We ran DFT (PBE) on tetragonal TiHfCN (P4/mmm) (under biaxial strain of +1% in the (001) plane) and found that its unit cell dimension a is 3.214 Å, its cell length c is 4.393 Å, its density is 9.235 g/cm³, its average distance from each atom to its closest neighbor is 2.196 Å, its shortest Hf–X distance (X in the first shell) is 2.196 Å and its distance from Hf to its farthest first-shell neighbor is 2.273 Å.

We ran LDA (VWN) on cubic BeCl2 (Fm-3m) and found that its computed minimum direct band gap is 1.886 eV.

We ran DFT (LDA) on monoclinic Rb6ScAlO6 (Cm) and found that its atomic volume is 19 Å3/atom.

When InGa3O6 (Cm) (+2.4% uniaxial strain along [001]) is calculated with DFT (PBE), the unit cell dimension a is 12.66 Å, the unit cell dimension b is 3.174 Å, the cell length c is 6.154 Å, the density is 5.806 g/cm³, the average distance from each atom to its closest neighbor is 1.918 Å and the shortest O–X distance (X in the first shell) is 1.856 Å.

We ran HSE06+D3(BJ)-ATM on monoclinic Mg2CdZnO4 (C2/m) (under biaxial strain of -1% in the (100) plane) and found that its computed energy gap is 2.5 eV.

When monoclinic Ta2MoReS8 (Cm) (under biaxial strain of +2.4% in the (100) plane) is calculated with DFT (r2SCAN) (remark: doubtful), the density of states within about 0.4 eV of the Fermi energy is 0.224 states/eV per atom.

We ran DFT (PBEsol) on Ba2MnNiO6 (P4/mmm) (+1% uniaxial strain along [110]) and found that its density of states within about 0.2 eV of the Fermi energy is 0.962 states/eV per atom, its spin polarisation in the vicinity of the Fermi level is 3.56 % and its largest local magnetic moment (spin contribution) is 2.317 Bohr magnetons.

When tetragonal YAlN2 (P4/mmm) (same cell size and shape as YScN2) is calculated with DFT (PBE), the bulk modulus B_0 is 121 GPa.